formula, case, method, remark, result
"magnesium-doped ZnO, rocksalt phase, doping level 16.7% of cation sites", "relaxed lattice parameters and positions (zero stress), one Zn40Mg8O48 SQS, no configurational averaging", PBEsol, not checked against measurements, lattice constant a 4.256 Å
charge-compensated Al/Si co-doped polar orthorhombic ZrO2 (Pca2_1) with Al on 6.25% and Si on 3.12% of cation sites and vacancies on 1.56% of O sites, "relaxed lattice parameters and positions (zero stress), one Zr29Al2SiO63 SQS, no configurational averaging", PBEsol, not checked against measurements; the polar phase is strongly distorted, lattice constant a 5.243 Å; lattice constant b 5.007 Å; lattice constant c 5.048 Å
"Hf0.5Zr0.5O2:Sr (Pca2₁, 3.12% cation-site substitution, 1.56% of O sites vacant for charge balance)", "(001) film, biaxial strain ε = -3%, one quasi-random cation arrangement in a Zr16Hf15SrO63 cell", PBEsol, not checked against measurements, lattice constant a 5.095 Å; lattice constant b 4.889 Å; lattice constant c 5.190 Å
hafnium-doped wurtzite Al0.67Sc0.33N (6.25% of the cation sites) with 2.08% compensating cation vacancies, "relaxed lattice parameters and positions (zero stress), one Al28Sc16Hf3N48 SQS, no configurational averaging", LDA, not checked against measurements, lattice constant a 3.297 Å; lattice constant c 4.850 Å